rev-vdW-DF2 predicts that Rh(cyclo[CCHCHCHCH])(CO)$_2$/Rh(211) has a shortest bond from adsorbate Rh to surface Rh of 2.66 Å, a d(C_ads–Rh_surf), shortest of 1.92 Å, a largest Rh-C bond length inside the adsorbate of 2.11 Å, a maximum C-C bond length within the adsorbate of 1.48 Å and a C–O bond length in the adsorbate of 1.18 Å.